MgHf$_{2}$Ni$_{2}$ (space group P4/mbm), (100) surface plane, 7.2 Å film by DFT (r2SCAN) -> density of states within about 0.2 eV of the Fermi energy 0.758 states/eV per atom
Pt5Pd7 (space group Cm), neutral Pt vacancy (site 2 of 5), 36-atom cell, Pd-rich by PET-MAD-S 1.6 (machine-learned potential) -> ΔE$_{f}$ 1.14 eV
TaCrGe, slab cut parallel to the (10$\bar{1}$0) plane, about 12 Å thick (on the ordered crystal's own axes), with W for the outermost Ta by DFT (PBEsol) -> theoretical band gap 0.00 eV
Y4C2Te (space group R-3m), (11-20) surface, 9.2 Å film by DFT (PBEsol) -> density of states within about 0.2 eV of the Fermi energy 0.541 states/eV per atom
TiPdGe (space group P63mc), (11-20) surface, 6.3 Å film by TM -> electron work function 4.73 eV
ordered InSe$_{0.25}$S$_{1.75}$ (space group Cm) by DFT (LDA) (remark: doubtful: it includes the strain energy of another functional's geometry) -> ΔE$_{f}$ -0.46 eV/atom
cubic Rb$_{3}$Bi (space group Fm$\bar{3}$m), (110) surface plane, 9.5 Å film by HISS+SOC -> theoretical band gap 0.00 eV
LaNiZn (space group P$\bar{6}$2m) by PBEsol+DMFT -> largest long-lived d-shell local moment in the paramagnetic state 0.050 μ_B, instantaneous d-shell moment (maximum over sites) 0.988 μ_B, mass enhancement m*/m 1.108
Mg$_{2}$Cd$_{2}$ZnS$_{5}$ (space group Imm2), (100) surface plane, 8.0 Å film by DFT (PBEsol) -> E$_{surf}$ 0.51 J m⁻²
CaAg$_{2}$In (space group P6$_{3}$/mmc) by WC -> density of states within about 0.2 eV of the Fermi energy 0.427 states/eV per atom
Ta$_{2}$NbSi$_{2}$ (space group P4/mbm) by DFT (PBEsol) -> stiffness matrix element C33 310.7 GPa, stiffness matrix element C44 147.2 GPa, Poisson's ratio (Voigt–Reuss–Hill average) 0.266, longitudinal wave velocity of the polycrystalline aggregate 5.885 km s⁻¹, speed of sound (shear waves, polycrystal) 3.325 km s⁻¹, Debye temperature derived from elastic moduli 441.3 K
ZrVCo$_{4}$ (space group F$\bar{4}$3m), neutral cobalt on the vanadium site, 24-atom cell, from the pure elements by DFT (PBEsol) (remark: doubtful) -> ΔE$_{f}$ 0.26 eV